Q: What does r2SCAN give for PtNi$_3$ [I4/mmm]?
A: The DOS at E$_F$ is 1.16 per eV per atom.

Q: What does r2SCAN+rVV10 give for BaK$_8$Se$_6$ [I$\bar{4}$2m]?
A: The DOS at E$_F$ is 0.24 per eV per atom.

Q: What does r2SCAN give for Np$_2$PdRbS$_4$ [Cmcm]?
A: The DOS at E$_F$ is 0.21 per eV per atom.

Task: estimate the r2SCAN result for VDyB$_4$ [Pbam].
Answer: DOS at E$_F$ 0.17 per eV per atom

Task: estimate the r2SCAN+rVV10 result for AgLa$_2$Sb [P4/mmm].
Answer: DOS at E$_F$ 0.68 per eV per atom

Task: estimate the r2SCAN+rVV10 result for BiIn$_2$ [P6$_3$/mmc].
Answer: DOS at E$_F$ 0.42 per eV per atom

Task: estimate the r2SCAN result for Bi$_2$Zr$_4$AsP [P$\bar{3}$m1].
Answer: DOS at E$_F$ 0.28 per eV per atom

Q: What does r2SCAN+rVV10 give for Zn$_2$Au$_4$Sr$_2$Ba$_3$ [P$\bar{3}$m1]?
A: The DOS at E$_F$ is 0.67 per eV per atom.

Q: What does r2SCAN give for Sc$_2$Y$_5$La [Pbam]?
A: The DOS at E$_F$ is 1.02 per eV per atom.

Q: What does r2SCAN give for AlAu$_4$Y$_5$ [P4/mmm]?
A: The DOS at E$_F$ is 0.53 per eV per atom.

Q: What does r2SCAN give for Ba8MgZn2 [C2/m]?
A: The DOS at E$_F$ is 0.90 per eV per atom.

Q: What does r2SCAN give for In$_4$Ag$_3$Sr [P4/mmm]?
A: The DOS at E$_F$ is 0.40 per eV per atom.

Task: estimate the r2SCAN result for GdB2 [P6/mmm].
Answer: DOS at E$_F$ 0.42 per eV per atom

Q: What does r2SCAN give for Co$_5$SiB$_2$ [I4/mcm]?
A: The DOS at E$_F$ is 0.35 per eV per atom.

Q: What does r2SCAN give for PtIr$_5$ [P4/mmm]?
A: The DOS at E$_F$ is 1.02 per eV per atom.

Task: estimate the r2SCAN result for MgRh4 [I4/m].
Answer: DOS at E$_F$ 0.93 per eV per atom

Task: estimate the r2SCAN result for Ag$_2$Pd$_3$Sb$_2$ [R$\bar{3}$m].
Answer: DOS at E$_F$ 0.21 per eV per atom

Q: What does r2SCAN give for Ir$_2$WNb [Pmmm]?
A: The DOS at E$_F$ is 0.64 per eV per atom.

Q: What does r2SCAN give for Ir$_5$AgS$_8$ [F$\bar{4}$3m]?
A: The DOS at E$_F$ is 0.42 per eV per atom.

Q: What does r2SCAN give for LaRh2GaGe [I4mm]?
A: The DOS at E$_F$ is 0.51 per eV per atom.

Task: estimate the r2SCAN result for tau-boride Ni$_{21}$Ta$_2$B$_6$.
Answer: DOS at E$_F$ 0.64 per eV per atom

Task: estimate the r2SCAN result for Ba3SrCu [P21/m].
Answer: DOS at E$_F$ 0.73 per eV per atom

Task: estimate the r2SCAN+U result for quadruple perovskite ThMn$_4$Cu$_3$O$_{12}$.
Answer: DOS at E$_F$ 0.20 per eV per atom

Task: estimate the r2SCAN result for MnZrAs$_2$ [P4/nmm].
Answer: DOS at E$_F$ 0.41 per eV per atom